{"formula": "Au5In", "sg": "C2/m, monoclinic", "xc": "HSE06 hybrid DFT", "mean density of states in a window of roughly ±0.2 eV centred on EF [states/eV per atom]": 0.234}